Calculated properties

methylated amorphous SiO2 with 2.8 Si-CH3/nm² and 1.4 OH/nm² (model of SiOCH), reaction HCOOH → O2CH* + H* (by O-H scission, opening one of the surface's Si-O bonds), simulation cell cross-section 1.45 nm² by r²SCAN+rVV10 (remark: one patch of a glass that a learned potential made; the slab may have a lower form) -> length of the new H-O bond in the product 0.99 Å, length of the new O-Si bond in the product 1.71 Å
a-InGaZnO4 (cooling rate 3 K/ps), O atom (neighbours Ga at 1.80 Å (which has 3 O), Ga at 1.83 Å (4 O), Zn at 2.01 Å (4 O); 2.52 Å from the defect) at an O vacancy (charge +1; the missing O was bonded to 3 Ga; nearest metals Ga at 1.9 Å, Ga at 1.9 Å, Ga at 2.2 Å, Ga at 2.9 Å and Zn at 3.4 Å) by HSE06 on r²SCAN geometries (remark: not checked against measurements; a learned potential made the glass; this form is never the stable one in HSE06) -> isotropic ¹⁷O hyperfine coupling -44.0 MHz, principal ¹⁷O hyperfine value (smallest in size) -31.0 MHz, principal ¹⁷O hyperfine value (middle in size) -31.8 MHz, principal ¹⁷O hyperfine value (largest in size) -69.2 MHz
bare (100) face of TiN, C atom (bonded to H, O and C, and to Ti of the surface) of intact adsorbed benzaldehyde, surface concentration Γ = 0.86 nm⁻² by r²SCAN ΔSCF on r²SCAN+rVV10 geometries (remark: not checked against measurements) -> core-level C 1s binding-energy shift (relative to C bonded to H, O and C in gaseous benzaldehyde, after adding the adsorbate-free surface's work function) -5.02 eV, initial-state part of the C 1s shift (relative to C bonded to H, O and C in gaseous benzaldehyde, after adding the adsorbate-free surface's work function) -1.71 eV, final-state (screening) part of the C 1s shift (relative to C bonded to H, O and C in gaseous benzaldehyde, after adding the adsorbate-free surface's work function) -3.31 eV
amorphous In-Ga-Zn oxide (In:Ga:Zn = 10:1:1), O atom (bonded to 2 In and 1 Ga; 3.17 Å from the defect) at an O vacancy (charge 0; the missing O was bonded to 3 In; nearest metals In at 1.3 Å, In at 1.9 Å, In at 2.5 Å, In at 3.6 Å and In at 3.6 Å) by r²SCAN (remark: such values missed their lab check; a learned potential made the glass; includes a lasting rearrangement of the glass) -> quadrupole coupling C_Q of ¹⁷O 5.43 MHz, field-gradient asymmetry η 0.86
Ge(100)-(2×1):Br with one Br per dimer atom, etch step (*Ge)2(*GeBr)GeBr + Br2(g) → (*Ge)2GeBr2 + *GeBr2 (Br2 breaking the Ge-Ge dimer bond), supercell cross-section 1.28 nm² by HSE06-D3(BJ)//r²SCAN+rVV10 with a ωB97M-V cluster correction (remark: not checked against measurements) -> adsorption energy before reaction (negative if bound) -0.22 eV, reaction energy (from the separated reactants to the product) -0.45 eV
4H-carborundum, B(Si)–V(Si) pair, Si(h)–Si(h) pair, M = 2 μB (q = -1), M = 3 μB (q = -2), metastable at q = -1 by DD-r²SCAN (remark: may be a broken-symmetry spin state; the spin is unsure; the pair isn't bound at some charges) -> transition level above valence band (-1/-2) 1.93 eV, transition level below conduction band (-1/-2) 1.57 eV
m-hafnium dioxide, Br(O) defect, at the O site with 3 Hf neighbors (average distance 2.08 Å), spin moment 0 μB in the +1 charge state and 1 μB in the 0 charge state by DD-r²SCAN (remark: such values missed their lab check) -> vertical photoionization energy (electron release from charge 0) 1.90 eV
a-InZnO (In:Zn = 1:5), O atom (bonded to 1 In and 3 Zn; 3.03 Å from the defect) at an O vacancy holding one H (charge +1; as H on metal; the missing O was bonded to 1 In and 4 Zn; nearest metals Zn at 1.8 Å, Zn at 2.2 Å, In at 2.2 Å, Zn at 2.6 Å and Zn at 2.7 Å) by HSE06 on r²SCAN geometries (remark: such values missed their lab check; a learned potential made the glass) -> quadrupole coupling C_Q of ¹⁷O 1.96 MHz
freestanding ZrO2 membrane with (111) faces and 2 cation layers, derived from the polar oIII polymorph (Pca2_1), bulk P along [001], H2O surface density of 4 per 46 Å² on each of the two faces by r²SCAN on r²SCAN+rVV10 geometries (remark: not checked against measurements) -> energy of the crystal that it was cut from relative to the bulk monoclinic (P21/c) phase 50.0 meV per cation
Mn/1T-PtSe2 monolayer with one upper-face Se monovacancy (one Mn atom, no substrate) by HSE06+rVV10 on r²SCAN+rVV10 geometries (remark: the same calculation in r2SCAN+rVV10 missed its lab check) -> binding energy (at its deepest site, against the free atom, positive if bound) 3.90 eV, energy relative to an adatom on the pristine sheet (at its deepest site) -2.15 eV
clean Rh(111), O atom (in C4O4W; bonded to C; one of 3 alike) of reacted W(CO)6 (split into C4O4W (on Rh) and 2 × CO (on Rh)), surface concentration Γ = 1.01 nm⁻² by RPBE ΔSCF on r²SCAN+rVV10 geometries (remark: its lab check passed, but had no case like this; other products may be lower; a charge-transfer final state, so the main line may lie higher) -> core-level O 1s binding energy (from the Fermi level, calibrated to one measured line) 531.84 eV
reaction Ru(hfac)* + O* → Ru* + CF3C(O)2CHC(CF3)O* on Ru(0001), hfac: hexafluoroacetylacetonate by RPBE//rev-vdW-DF2 (remark: the saddle is only one stage's, and another may be higher; a lower path, on which other bonds change too, may exist; the barrier may be far too high, as the path may not begin at the reactant's lowest pose; DFT didn't follow the whole path) -> activation barrier from the separately adsorbed reactants 1.68 eV
extra calcium atom in amorphous SiOₓ where x = 1.5, total charge +1, sample mean over the set of cells by r²SCAN+rVV10 on r²SCAN geometries (remark: not checked against measurements; the glass is a bond-switching model; charge or spin leaves the guest in some cells) -> barrier to migrate 10 Å from its lowest site 0.83 eV
gaseous SeMe(SH), name: methyl(sulfanyl)selenium by ωB97X-D3(BJ) -> Hirshfeld charge on the Se atom 0.02 e, Hirshfeld charge on the methyl ligand 0.01 e, Hirshfeld charge on the sulfanyl ligand -0.03 e
Si3≡C• dangling bond near the SiO2/4H-SiC polar-face interfaces, model 4, depth 0.9 Å in the 4H-SiC, SiO2 on C-face (000-1), interface 2 by HSE (remark: one site in one model; this method missed its lab check) -> isotropic C-13 hyperfine coupling of the atom with the most spin (charge state 0) 98.7 MHz
amorphous WO3 with an OH density of 4.1 nm⁻², as a model of native W oxide, reaction O-H* + MoOF4 → O-MoOF3* + HF, simulation cell cross-section 1.46 nm² by r²SCAN+rVV10 (remark: not checked against measurements; one patch of a glass that a learned potential made) -> reaction energy (from the separated reactants to the adsorbed products) -0.66 eV, reaction energy (from the separated reactants to the separated products) 0.41 eV, reaction energy (from the separated reactants to the separated products, with the surface annealed) -0.16 eV, desorption energy of the gaseous product 1.07 eV